{"compound": "Ga2MgN4Sn", "space_group": "I-4", "method": "AFQMC on cohesion (with the RPA's size correction)", "cohesive energy from auxiliary-field quantum Monte Carlo [eV atom⁻¹]": 4.35, "correlation share of E_coh [%]": 48.5}
{"compound": "N2SrTi", "space_group": "P4/nmm", "method": "AFQMC on cohesion (with the RPA's size correction)", "cohesive energy from auxiliary-field quantum Monte Carlo [eV atom⁻¹]": 5.46, "correlation share of E_coh [%]": 51}
{"compound": "HgInPSe", "space_group": "R3m", "method": "AFQMC on cohesion (with the RPA's size correction)", "cohesive energy from auxiliary-field quantum Monte Carlo [eV atom⁻¹]": 2.626, "correlation share of E_coh [%]": 53}
{"compound": "Si2N3H", "space_group": "Cmc21", "method": "AFQMC on cohesion (with the RPA's size correction)", "cohesive energy from auxiliary-field quantum Monte Carlo [eV atom⁻¹]": 5.496, "correlation share of E_coh [%]": 36}
{"compound": "pseudobrookite O5Sc2Ti", "method": "AFQMC on cohesion (with the RPA's size correction)", "cohesive energy from auxiliary-field quantum Monte Carlo [eV atom⁻¹]": 6.866, "correlation share of E_coh [%]": 33}
{"compound": "Al2S3", "space_group": "R-3c", "method": "AFQMC on cohesion (with the RPA's size correction)", "cohesive energy from auxiliary-field quantum Monte Carlo [eV atom⁻¹]": 4.53, "correlation share of E_coh [%]": 39, "expt.": "Al2S3 (P61): cohesive energy = 4.59 eV per atom (heats of formation)"}
{"compound": "AlNbO4", "space_group": "C2/m", "method": "AFQMC on cohesion (with the RPA's size correction)", "cohesive energy from auxiliary-field quantum Monte Carlo [eV atom⁻¹]": 6.63, "correlation share of E_coh [%]": 38}
{"compound": "GeMg2O4", "space_group": "Fd-3m", "method": "AFQMC on cohesion (with the RPA's size correction)", "cohesive energy from auxiliary-field quantum Monte Carlo [eV atom⁻¹]": 5.246, "correlation share of E_coh [%]": 35}
{"compound": "cubic CdSe", "space_group": "F-43m", "method": "AFQMC on cohesion (with the RPA's size correction)", "cohesive energy from auxiliary-field quantum Monte Carlo [eV atom⁻¹]": 2.60, "correlation share of E_coh [%]": 40, "expt.": "CdSe (P63mc): cohesive energy = 484 kJ/mol (heats of formation)"}
{"compound": "CdLiO2Rb", "space_group": "C2/m", "method": "AFQMC on cohesion (with the RPA's size correction)", "cohesive energy from auxiliary-field quantum Monte Carlo [eV atom⁻¹]": 3.29, "correlation share of E_coh [%]": 48}
{"compound": "LiNbO3-type ZnSnO3", "space_group": "R3c", "method": "AFQMC on cohesion (with the RPA's size correction)", "cohesive energy from auxiliary-field quantum Monte Carlo [eV atom⁻¹]": 4.42, "correlation share of E_coh [%]": 44.3}
{"compound": "Ag2GaAlS4", "space_group": "I-4", "method": "AFQMC on cohesion (with the RPA's size correction)", "cohesive energy from auxiliary-field quantum Monte Carlo [eV atom⁻¹]": 3.844, "correlation share of E_coh [%]": 40}